Simulation summary

Within TPSS, Ag3Co3Sn2 in R3m (spins ferromagnetic) is found to have a density of states within about 0.4 eV of the Fermi level of 0.748 states/eV per atom, a spin polarisation near the Fermi level of -44.03 % and a largest spin moment on one atom of 1.360 μB.

Within DFT-r2SCAN, a 2D sheet of FeI4Mn (remark: not the ground state) is found to have a density of states at the Fermi level of 0.893 states/eV per atom, a spin polarisation near the Fermi level of -100 % and a largest spin moment on one atom of 4.494 μB.